fluorinated rutile GeO2 (110) facet (initially 5.6 bridging and 5.6 terminal F/nm²) at a surface uptake of 1.9 HF/nm², removal of one surface atom as H2O(g), 1.07 nm² supercell by RPBE//r²SCAN+rVV10 (remark: not checked against measurements; an upper bound; sensitive to the slab's thickness) => E_removal (easiest site found, any ligands from the surface) 2.41 eV
bond scission of adsorbed CH3CH2CH2 that gives CH3CH2CH* and H* on iridium (100) by optB88-vdW//rev-vdW-DF2 (remark: not checked against measurements) => reaction energy for separately adsorbed reactants and products -0.44 eV
bare W(110), band of the skeletal bend at C bonded to O and three W (mixed with the W-C stretch of C bonded to O and three W; skeletal bend at W bonded to C, O and 10 W; one mode per cell) at the reacting site after the step Ru(dmbd)(CO)3 → Ru(dmbd)(CO)2* + CO* (dmbd = 2,3-dimethylbutadiene), 1.1 nm² cell by r²SCAN+rVV10 (remark: the product may have lower forms) => contribution of the assigned motion to the band 45 %
β-Si3N4(0001) slab capped with 6.0 NH2/nm² and 6.0 NH/nm², etch step (*N)2(*NH)SiCl + HF(g) + H2O(g) → (*N)2SiClF···*NH2 + H2O(g) (HF adding across the Si-N back bond (to *NH), with H2O as the proton's relay), cell area 1.50 nm² by transition-state theory on RPBE//r²SCAN+rVV10 (remark: r2SCAN+rVV10 missed its lab check on barriers) => log10 of the forward rate constant (s⁻¹) at 25 °C, starting from the adsorbed reactant -14.9, log10 of the forward rate constant (s⁻¹) at 250 °C, starting from the adsorbed reactant -3.2, log10 of the forward rate constant (s⁻¹) at 600 °C, starting from the adsorbed reactant 3.1
bare r-TiO2(110) (r = rutile), etch step *Ti + *OH + HF(g) → *Ti-F + H2O(g) (HF turning OH into H2O; once the site has reacted with 1 HF), 1.15 nm² supercell by r²SCAN+rVV10 (remark: sensitive to the slab's thickness) => new Ti–F bond length in the product 1.76 Å
substitutional Ru (for Al) at the NiAl(110)‖Ta(110) coincidence interface with bcc Ta, in place of the most compressed Al, solute density 1 per 0.70 nm², commensurate at 2:3 surface cells, rotated through 0°, Ta lattice strained by 0.1% and 0.1% by DFT-r2SCAN (remark: not checked against measurements; an idealized interface, with no sites tried inside the Ta) => solute segregation energy, referenced to a substitutional site in bulk NiAl (negative values favour segregation) 0.06 eV
ZrO2 (polar orthorhombic Pca2₁) doped with Nd on 6.25% of the cation sublattice and charge-balanced by vacancies on 1.56% of O sites, ε = +2% (biaxial), (111) film, Zr30Nd2O63 SQS supercell, uniform P reversal along the tetragonal-mediated path by r²SCAN+rVV10 (remark: this method missed its lab check; probably an upper bound; the tetragonal structure is distorted; real films switch at far lower fields) => intrinsic coercive field from the maximum slope of the switching path, forward 11.1 MV/cm, homogeneous-switching coercive field from the path's steepest slope, backward 4.3 MV/cm
SiCl3F on the mixed cobalt/silicon-terminated CoSi2 (110) surface by rev-vdW-DF2 (remark: this method missed its lab check) => adsorption energy E_ads (negative = bound) -0.40 eV, ΔE_form (ref. HF(g), SiH4(g), HCl(g), H2(g)) -4.04 eV
extra B atom at an interstitial site near the SiO2/Si3N4 interface, 1.1 Å into the amorphous Si3N4 from interface 2, bonded to 1 N + 2 O at charge +3, bonded to 1 N + 1 O + 1 Si at charge -1 by DFT-HSE06 (remark: one site in one model; a metastable level; includes a wider rearrangement of the stack; this method missed its lab check; includes rebonding) => vertical transition level relative to the a-Si3N4 valence band maximum, q = +1 → 0 4.02 eV, E_relax after vertical transition (+1 → 0) 1.16 eV, vertical transition level relative to the a-Si3N4 valence band maximum, q = 0 → +1 1.19 eV, E_relax after vertical transition (0 → +1) 1.68 eV, mass-weighted distortion ΔQ (+1/0) 10.8 amu^½ Å
a shorted capacitor of tetragonal (P4mm) PbZr0.5Ti0.5O3 (001) between Rh(001) electrodes, 16 cation planes thick, ending in (Zr,Ti)O2 below and PbO above, ordered alloy, fcc Rh strained to fit the film, single domain, polarized away from the top interface by r²SCAN+rVV10 (remark: not checked against measurements; the electrode is strained by up to 6.0%; an interface reacted) => zero-field P_⊥ of the film-center structure 81.7 μC/cm2, electric displacement at the centre of the film 81.0 μC/cm2, out-of-plane strain ε_zz in the middle of the film (vs. bulk at the same in-plane lattice constants) -0.2 %
reaction AlCl* → Al* + Cl* on Al/Rh-terminated RhAl(110) precovered with 8.9 O per nm², supercell area of 1.01 nm² by harmonic transition-state theory on r²SCAN+rVV10//rev-vdW-DF2 (remark: the same calculation in rev-vdW-DF2 missed its lab check on clean surfaces' barriers; the saddle has no imaginary mode on a rigid slab; the surface itself rearranges; the layer rearranges into a higher form than its reference, and a lower one may exist; may include a further rebuilding of the surface; any barrier to entering the layer is left out) => log10 of the reactive sticking probability at 300 °C, assuming no blocking by the layer 0.0
breaking of the Al-Sb bond in a cluster model of AlSb, AlCl2(H2O)-SbH2, on reaction with HBr in the aqueous phase, direct reaction with 1 M pre-associated etchant without forming an adduct, 3 extra explicit solvent waters by LC-ωPBE-D3(BJ)/SMD//B3LYP-D4 (remark: this method missed its lab check; includes the metal's uptake of water; the metal may hold too few waters) => free energy of the pre-reaction complex with respect to the isolated reactants at 25 °C 11.2 kJ/mol, Gibbs free energy change from the isolated reactants to the first transition state, which involves hydrogen transfer, at 25 °C 34.3 kJ/mol, G(intermediate) − G(separated reactants) at 25 °C (bond intact, no new metal-bound group other than water) -62.2 kJ/mol, ΔG of TS2 relative to the separated reactants (Al–Br formation and Al–Sb cleavage, 25 °C) -14.6 kJ/mol, Gibbs free energy of the product complex relative to the separated reactants at 25 °C -70.0 kJ/mol
Al vacancy in the interfacial region of pseudomorphic Al0.5Ga0.5N on GaN(0001), 6.0 Å inside Al0.5Ga0.5N, measured from interface 2 with the N-polar (000-1) face of GaN, bonded to 4 N by TASK (remark: one site in one model; one charge is only metastable; a broken-symmetry spin state; the same calculation in HSE06 missed its lab check) => E(+1/0) − E_V, with E_V of GaN -0.18 eV
H:Si(100)-2×1 with both atoms of every dimer singly terminated, reaction Si-H* + Al2Me6 → Si-Al2Me5* + CH4 (ligand exchange on a hydrogen-ended surface), cell area 1.18 nm² by r²SCAN+rVV10 => Δμ_z per cell at the TS relative to the surface before reaction (z along the outward normal) 0.53 e Å, transition-state Hirshfeld charge of the reacting silicon atom -0.02 e, transition-state Hirshfeld charge of the reacting hydrogen atom 0.00 e, transition-state Hirshfeld charge of the reacting aluminum atom 0.43 e, outward dipole of the supercell after the reaction and removal of any gaseous by-product, minus that of the pre-reaction surface 0.23 e Å
β-phase Ga2O3(010), clean and reconstructed, recoil ejection of Ga from the surface, outward normal impulse on the gallium atom, bound to the surface via 4 oxygen neighbors and recessed 0.29 Å from the highest atom, 1.37 nm² simulation cell at 0 K by r²SCAN+rVV10 on r²SCAN geometries (remark: not checked against measurements) => vertical dissociation energy for removing a neutral gallium atom at fixed geometry 11.38 eV
α-Ge, Rh on a lattice site (Rh(Ge)), charge state -1 by r²SCAN + T-matrix (remark: not checked against measurements; rough, as its electronic state depends on the k-points) => lowest-lying phonon scattering resonance frequency, phase-shift derived, sharp or broad 1.0 THz